First-principles data

| Crystal | Symmetry | System | Functional | Remark | Defect formation energy [eV] |
|---|---|---|---|---|---|
| SnGeSi6 | Amm2 | neutral vacant Ge site, 64-atom cell, from the pure elements | r²SCAN | doubtful | 3.5 |